Calculated properties

Crystal, System, Theory, ZPVE correction to the activation barrier from the adsorbed state [eV], ZPE correction to the transition-state energy (vs. separated reactants) [eV], Zero-point correction to the adsorption energy before reaction [eV], ZPE correction to the reaction energy (separated reactants → separated products) [eV]
(2×1)-reconstructed Si(100) carrying one F on every dimer atom, "etch step (*Si)2(*SiF)Si• + HBr(g) → (*Si)2(*SiF)SiBr + H(g) (the dangling bond taking Br from HBr), 1.18 nm² cell", r2SCAN+rVV10, -0.15, -0.12, 0.04, -0.13